DFT results

With PBEsol on HSE06 geometries, we obtain for Ba on Hf's site next to Ti on Hf's site in monoclinic HfO2 (P21/c) (charge -3, spin 1/2, about C1 symmetry, nucleus: Hf with 7 O at 2.03 to 2.26 Å, 3.34 Å from the atom with the most spin) (remark: hardly checked against measurements for such a metal; the isotropic part lacks core polarization) a Hf-177 isotropic HFCC of 5.38 MHz and a ¹⁷⁷Hf dipolar HFC A$_{dip}$ (A∥ = A$_{iso}$ + 2A_dip) of 0.55 MHz.